First-principles data

CCSD(T)//ωB97X-D3(BJ) run on the gas-phase dissociative electron attachment e⁻ + NbO(OH)2 → NbO(OH) + OH⁻ (remark: not checked against measurements; some of this molecule's thresholds have a large triples correction) finished: thermochemical threshold energy at 0 K = 3.65 eV
r²SCAN-D4//ωB97X-D3(BJ) run on gas-phase dissociative ionization e⁻ + ZrCl2(OEt) → ZrCl2⁺ + OEt + 2 e⁻ (remark: not checked against measurements; a structure keeps a stray imaginary mode) finished: thermochemical threshold energy at 0 K = 12.29 eV
B2GP-PLYP-D3(BJ)//ωB97X-D3(BJ) run on dipolar dissociation (DD) channel e⁻ + CClBr → Br⁻ + [CCl]⁺ + e⁻ (gas phase) (remark: not checked against measurements) finished: thermochemical threshold energy at 0 K = 8.19 eV
CCSD(T)//ωB97X-D3(BJ) run on the gas-phase dissociative ionization e⁻ + CF3C≡CH → CF3⁺ + C2H + 2 e⁻, parent molecule: 3,3,3-trifluoropropyne finished: thermochemical threshold energy at 0 K = 14.39 eV
CCSD(T)//ωB97X-D3(BJ) run on gas-phase dissociative ionization e⁻ + Ni(MeCp) → Ni + MeCp⁺ + 2 e⁻ (remark: not checked against measurements; a ground state's spin is unsure) finished: thermochemical threshold energy at 0 K = 11.25 eV
r²SCAN-D4//ωB97X-D3(BJ) run on the gas-phase dissociative electron attachment e⁻ + Zn(OH)(iPr-amd) → Zn(iPr-amd)⁻ + OH, iPr-amd: N,N'-diisopropylacetamidinato (remark: not checked against measurements) finished: thermochemical threshold energy at 0 K = 3.22 eV
B2GP-PLYP-D3(BJ)//ωB97X-D3(BJ) run on gas-phase dissociative electron attachment e⁻ + ZnEtPh → ZnEt⁻ + Ph (remark: not checked against measurements) finished: thermochemical threshold energy at 0 K = 2.79 eV
ωB97M-V//ωB97X-D3(BJ) run on gas-phase dissociative electron attachment e⁻ + GeCl3(SMe) → GeCl2(SMe)⁻ + Cl (remark: not checked against measurements) finished: thermochemical threshold energy at 0 K = 0.40 eV
PBE0-D3(BJ)//ωB97X-D3(BJ) run on gas-phase dissociative ionization e⁻ + Ge(CH2SiMe3)Cl3 → Ge(CH2SiMe3)Cl2⁺ + Cl + 2 e⁻ (remark: not checked against measurements) finished: thermochemical threshold energy at 0 K = 11.07 eV
PBE0-D3(BJ)//ωB97X-D3(BJ) run on gas-phase dissociative ionization e⁻ + SnCl3(NEtMe) → SnCl2(NEtMe) + Cl⁺ + 2 e⁻ (remark: not checked against measurements) finished: thermochemical threshold energy at 0 K = 16.17 eV
CCSD(T)//ωB97X-D3(BJ) run on gas-phase electron-impact dissociative ionization e + Ga(NH2)2 → Ga(NH2)⁺ + NH2 + 2e (remark: not checked against measurements) finished: thermochemical threshold energy at 0 K = 10.22 eV
CCSD(T)//ωB97X-D3(BJ) run on the gas-phase dissociative electron attachment e⁻ + MoO2Cl(OH) → MoO2(OH)⁻ + Cl (remark: not checked against measurements; some of this molecule's thresholds have a large triples correction) finished: thermochemical threshold energy at 0 K = 2.29 eV